Computed values

alpha-SnO (P4/nmm), interstitial Pt
functional: HSE06
remark: a lower state may be missing; a further charge may be stable; this method missed its lab check
only thermodynamically stable charge state: 0.00 e

amorphous multicomponent oxide with In, Ga and Zn cations in a mole ratio of 2:3:1, In atom (bonded to 6 O at 2.08 to 2.40 Å), no defects, quench #1
functional: LAK on r²SCAN geometries
remark: such values missed their lab check, which had only other elements; a learned potential made the glass
¹¹⁵In NQCC (C_Q): 329 MHz

net ALD reaction Co(CO)4(g) + 2 SiH3N(CH3)2(g) → CoSi2(s) + 4 H2(g) + 4 CO(g) + 2 CH3NCH2(g)
functional: RPBE//rev-vdW-DF2
remark: this method missed its lab check, putting depositions too far uphill
electronic energy change of the reaction, ΔE: 3.32 eV
Gibbs reaction energy at 200 °C, all gases at 1 bar each: -1.47 eV
Gibbs reaction energy at 300 °C, all gases at 1 bar each: -2.33 eV
Gibbs reaction energy at 400 °C, all gases at 1 bar each: -3.19 eV

methylated amorphous SiO2 with 2.8 Si-CH3/nm² and 1.4 OH/nm² (model of SiOCH), full inhibitor layer of FC6H4NH2 (bound by FC6H4NH2 → C6H5NF* + H*, opening a bond of the surface), 1.45 nm² supercell, coverage of 3.4 molecules/nm²
functional: r²SCAN+rVV10
remark: this method missed its lab check on layers' densities and losses; one patch of a glass that a learned potential made; the slab may have a lower form; this layer may not form
mean ΔE_rxn per molecule: -0.51 eV
reaction energy of putting back the most weakly held molecule: -0.31 eV

gas-phase dissociative ionization e⁻ + WCl5(SMe2) → WCl4(SMe2) + Cl⁺ + 2 e⁻
functional: B2GP-PLYP-D3(BJ)//ωB97X-D3(BJ)
remark: not checked against measurements
thermochemical threshold E_th(0 K): 15.64 eV

(110) slab in vacuum with 16 cation layers cleaved from bulk rock-salt GaN (space group Fm-3m), clean slab
functional: r²SCAN+rVV10
remark: not checked against measurements
average cation Bader charge in cation layer 7 from the surface (averaged over both surfaces): 1.73 e
average cation Bader charge in cation layer 8 from the surface (averaged over both surfaces): 1.74 e

elementary step CH3CCHCCH3* → CH3CCHCCH2* + H* on the Al-terminated (001) surface of θ-phase CuAl2 at a preadsorbed O coverage of 10.9 nm⁻², lateral cell area: 1.46 nm²
functional: rev-vdW-DF2
remark: this method missed its lab check on clean surfaces' barriers; the layer has a lower arrangement that the search missed; the barrier may be too high, as the path starts above the reactants' lowest state; the surface itself rearranges; the layer rearranges into a higher form than its reference, and a lower one may exist; may include a further rebuilding of the surface
ΔE_TS relative to the clean surface (gas-phase reference for both): 1.40 eV

reaction SiF* + H* → HF* + Si* on Ni/Si-terminated NiSi(111)
functional: rev-vdW-DF2
fluorine-silicon distance in the activated complex (bond being broken): 2.04 Å
F–H distance in the transition state, forming bond: 1.12 Å
magnitude of the imaginary vibrational wavenumber at the saddle point, slab kept rigid: 719 cm⁻¹
net charge on the adsorbate at the saddle point (Bader partitioning): 0.03 e
ZPE difference between transition state and initial state: -0.09 eV

gallium zinc oxide (amorphous, 1 Ga per 1 Zn), Zn atom (bonded to 5 O; 3.99 Å from the defect) at an O vacancy holding one H (charge -1; as H on metal; the missing O was bonded to 2 Ga and 2 Zn; nearest metals Ga at 1.3 Å, Zn at 1.8 Å, Zn at 2.1 Å, Zn at 3.2 Å and Zn at 3.4 Å)
functional: LAK on r²SCAN geometries
remark: such values missed their lab check; a learned potential made the glass; metals trap two of the electrons, and in HSE06 such forms are almost never as stable as charge +1
⁶⁷Zn quadrupolar coupling constant C_Q: 15.9 MHz

gas-phase dissociative electron attachment e⁻ + Si(OMe)(OEt) → Si(OEt) + OCH3⁻
functional: CCSD(T)//ωB97X-D3(BJ)
remark: not checked against measurements
thermochemical threshold E_th(0 K): 3.27 eV

wurtzite AlN (P63mc), Co on Al's site
functional: HSE06
remark: this method missed its lab check on levels
emission FWHM at room temperature for electron capture in charge state 0: 0.59 eV

amorphous InGaZnO4 with a low mass density of 4.75 g cm⁻³, O atom (bonded to 2 In and 1 Ga; 3.40 Å from the defect) at interstitial H (charge -1; as H on metal; nearest metals Ga at 1.5 Å, Ga at 3.6 Å, Ga at 3.6 Å and Zn at 3.9 Å)
functional: LAK on r²SCAN geometries
remark: such values missed their lab check; a learned potential made the glass; usually not the lowest form at this charge; the sign means little, as η is near 1
C_Q (e²qQ/h) of ¹⁷O: 3.91 MHz